Computed values

| formula | symmetry | case | theory | result |
|---|---|---|---|---|
| LaGeBi | Cmcm | - | DFT (LDA) | formation energy -0.8 eV/atom |
| Th5SiS4 | Immm | (011) facet | DFT-r2SCAN | surface energy 1.1 J/m2 |